DFT (r2SCAN) gives Li3BeH5 (space group I4/mcm) a net magnetization of 0.00 μB per atom.
r²SCAN+rVV10 gives monoclinic CsAgCd2I6 (space group P21, monoclinic) a net magnetization of 0.00 μB per atom.
r²SCAN+rVV10 gives BaNbO2(OH)3 (space group P1) a net magnetization of 0.00 μB per atom.
DFT (PBE) gives ScFe4P2 (space group P42/mnm) a net magnetization of 0.00 μB per atom.
DFT (r2SCAN) gives cubic LiAgSe (space group P-43m, cubic) a net magnetization of 0.00 μB per atom.
DFT (r2SCAN) predicts that rhombohedral Ba5La3As6 (space group R3, rhombohedral) has a net magnetization of 0.03 μB per atom.
DFT (r2SCAN) predicts that orthorhombic Po2S3 (space group Pnma, orthorhombic) has a net magnetization of 0.00 μB per atom.
HSEsol gives hexagonal KNbSe2 (space group P63/mmc, hexagonal) a net magnetization of 0.00 μB per atom.
DFT (r2SCAN) predicts that hexagonal SrPt2In3 (space group P6/mmm, hexagonal) has a net magnetization of 0.00 μB per atom.
DFT (r2SCAN) predicts that monoclinic LuCu5S4 (space group P21/m, monoclinic) has a net magnetization of 0.00 μB per atom.
DFT (r2SCAN) gives orthorhombic B5P3S3 (space group Pmm2, orthorhombic) a net magnetization of 0.00 μB per atom.
r²SCAN+U predicts that cubic strontium nickelate (SrNiO3) (space group Pm-3m, cubic) has a net magnetization of 0.00 μB per atom.
r²SCAN+rVV10 predicts that tetragonal Ca2Eu3Br4F6 (space group I4mm, tetragonal) (remark: the magnetic order is undecided) has a net magnetization of 1.40 μB per atom.
DFT (r2SCAN) predicts that Sr2InRuO6 (space group P21/c) has a net magnetization of 0.00 μB per atom.
DFT (PBE) predicts that hexagonal Ca2Pt9Be4B2 (space group P6/mmm, hexagonal) has a net magnetization of 0.00 μB per atom.
DFT (r2SCAN) gives hexagonal Y2CI (space group P63/mmc, hexagonal) a net magnetization of 0.00 μB per atom.
DFT (PBE) gives monoclinic KAlSeS (space group Cc, monoclinic) a net magnetization of 0.00 μB per atom.
DFT (r2SCAN) gives monoclinic Al2SnTe4 (space group C2/c, monoclinic) a net magnetization of 0.00 μB per atom.
DFT (r2SCAN) predicts that tetragonal La2Cu2O5 (space group I41/amd, tetragonal) has a net magnetization of 0.00 μB per atom.
DFT (r2SCAN) predicts that rhombohedral CaMgCu2As2 (space group R-3m, rhombohedral) has a net magnetization of 0.00 μB per atom.
DFT (PBE) predicts that tetragonal Nb5Rh3 (space group P-4m2, tetragonal) has a net magnetization of 0.00 μB per atom.
DFT (r2SCAN) gives rhombohedral TmMn4Ge2 (space group R-3m, rhombohedral) (remark: 4f moments left out) a net magnetization of 0.00 μB per atom.
DFT (r2SCAN) predicts that orthorhombic dirubidium oxide (Rb2O) (space group Cmcm, orthorhombic) has a net magnetization of 0.00 μB per atom.
DFT (r2SCAN) gives monoclinic Zr2Cu7 (space group C2/m, monoclinic) a net magnetization of 0.00 μB per atom.